Computed values

According to RPBE on rescaled r²SCAN geometries, a free-standing 1.28 nm diameter [110] nanowire of TaAs (space group I41md) (36 atoms per repeat, as Ta18As18) (remark: this method missed its lab check on elements' work functions; partly reconstructed from the ideal cut) has a workfunction ϕ of 4.31 eV.